First-principles data

When an O atom (bonded to 2 Ga and 2 Zn; 3.38 Å from the defect) at interstitial H (charge -1; as a hydroxyl; nearest metals Ga at 2.5 Å, In at 2.8 Å, Zn at 3.1 Å, Ga at 3.2 Å and Zn at 5.4 Å) in low-density a-InGaZnO4 (ρ = 5.24 g/cm³) is calculated with LAK on r2SCAN geometries (remark: such values missed their lab check; a learned potential made the glass; it may ionize in a larger cell; metals trap two of the electrons, and in HSE06 such forms are almost never as stable as charge +1; includes a lasting rearrangement of the glass), the ¹⁷O C_Q is 3.61 MHz.